Simulation summary

r2SCAN meta-GGA predicts that a γ-MoNi₃(0 1 0) slab (top layer a half layer of Ni, then MoNi) has a work function φ of 4.7 eV.

r2SCAN meta-GGA predicts that a Ca₂Pd₃Al(01-12) slab (space group R-3m) (top layer Ca, then 2 Pd) has a work function φ of 2.7 eV.

r2SCAN meta-GGA predicts that a Hf₆InN(10-11) slab (space group R-3) (top layer Hf, then Hf and Hf) has a work function φ of 3.4 eV.

r2SCAN meta-GGA predicts that a CaMg₂Rh(1 0 0) slab (space group Pnma) (top layer Ca, then Rh) has a work function φ of 2.9 eV.

r2SCAN meta-GGA gives a Ca₄InGe₄(0 0 1) slab (space group C2/c) (top layer a half layer of In, then Ca) a work function φ of 2.6 eV.

r2SCAN meta-GGA predicts that an ErCu₂Si₂(1 0 1) slab (space group I4/mmm) (top layer a half layer of Er, then Cu) has a work function φ of 3.3 eV.

r2SCAN meta-GGA gives the (111) surface of LaPdSiN (space group P4/nmm) (ending in Si over LaN) a work function φ of 3.2 eV.

r2SCAN+rVV10 gives a SrCuSb(0001) slab (space group P6₃/mmc) (top layer a half layer of Sr, then CuSb) a work function φ of 1.9 eV.

r2SCAN meta-GGA gives an YAgSn(10-12) slab (space group P6₃mc) (top layer Ag, then Sn and 2 Y) a work function φ of 3.8 eV.

r2SCAN meta-GGA gives a Mn₃B(0 2 1) slab (space group Cmcm) (top layer Mn, then MnB) a work function φ of 4.0 eV.

r2SCAN meta-GGA predicts that the (010) surface of CaNiGa2 (space group Cmcm) (ending in Ca over 2 Ga) has a work function φ of 2.4 eV.

r2SCAN meta-GGA predicts that a Ni₂CuAl(0 0 1) slab (space group P4/mmm) (top layer 2 Ni, then CuAl) has a work function φ of 4.7 eV.

r2SCAN meta-GGA gives a Mn₂Fe₂₁B₆(1 0 0) slab (space group Fm-3m) (top layer B, then 4 Fe) a work function φ of 4.5 eV.

r2SCAN meta-GGA predicts that a W₃B₂(1 1 0) slab (space group P4/mbm) (top layer a half layer of B, then W₂B₂) has a work function φ of 5.0 eV.

r2SCAN meta-GGA predicts that the (11-1) surface of KSi2P3 (space group C2/c) (ending in 2 P over Si and 2 P) has a work function φ of 4.4 eV.

r2SCAN meta-GGA predicts that the (0001) surface of Zr6NiBi2 (space group P-62m) (ending in Zr3Ni over Zr3Bi2) has a work function φ of 3.3 eV.

r2SCAN meta-GGA gives a SrAuIn(1 0 0) slab (space group Pnma) (top layer Sr, then In) a work function φ of 2.5 eV.

r2SCAN meta-GGA predicts that a Mo₃P(1 0 1) slab (space group I-42m) (top layer 2 P, then Mo) has a work function φ of 4.6 eV.

r2SCAN+rVV10 predicts that a Bi₃Te₄(10-11) slab (space group R-3m) (top layer Bi, then Te, Te, Bi and Te) has a work function φ of 4.2 eV.

r2SCAN meta-GGA gives a Ti₃CrC₂As₂(10-12) slab (space group P3m1) (top layer TiAs, then a half layer of C, TiAs and Ti) a work function φ of 4.8 eV.

r2SCAN meta-GGA predicts that a NbSi(0 0 1) slab (space group Cmcm) (top layer NbSi, then NbSi) has a work function φ of 4.3 eV.

r2SCAN meta-GGA predicts that a ZrMnRh₂(1 0 0) slab (space group P4/mmm) (top layer MnRh, then ZrRh) has a work function φ of 4.0 eV.

r2SCAN meta-GGA predicts that a Zr₅Al₃C(10-11) slab (space group P6₃/mcm) (top layer ZrAl, then ZrAl and ZrAl) has a work function φ of 3.7 eV.

r2SCAN meta-GGA predicts that the (012) surface of SrAg2BiF8 (space group P-1) (ending in F over F, F and F) has a work function φ of 6.3 eV.

r2SCAN meta-GGA predicts that a Mo₂C(11-21) slab (space group P-31m) (top layer 3 Mo, then 2 C) has a work function φ of 4.7 eV. In experiments on Mo2C (phase not stated), the work function is 4.74 eV.

r2SCAN meta-GGA predicts that a DyAgPb(0001) slab (space group P6₃mc) (top layer a half layer of Dy, then Pb) has a work function φ of 2.9 eV.

r2SCAN meta-GGA gives a paramontroseite VO₂(1 0 1) slab (top layer O, then VO) a work function φ of 6.0 eV. Measurements on VO2 (P21/c) find a work function of 4.81 eV.

r2SCAN meta-GGA predicts that a La₂RhSi₃(10-10) slab (space group P6/mmm) (top layer a half layer of La, then 2 Si) has a work function φ of 2.6 eV.

r2SCAN meta-GGA predicts that a NiPt₂(1 0 1) slab (space group I4/mmm) (top layer Pt, then Pt) has a work function φ of 5.1 eV.

r2SCAN meta-GGA predicts that a Ni₂FeO₄(1 1 1) slab (space group Fd-3m) (top layer Fe, then 3 O) has a work function φ of 5.2 eV.

r2SCAN meta-GGA predicts that a MgRh₃(0 1 1) slab (space group Imm2) (top layer Mg, then Rh) has a work function φ of 4.3 eV.

r2SCAN meta-GGA predicts that the (101) surface of Ca2MgIr4Ge3 (space group P-4m2) (ending in 2 Ca over IrGe) has a work function φ of 2.4 eV.